Simulation summary

* Cr7Ge (Pm-3, cubic): HISS theoretical electronic band gap 0.0 eV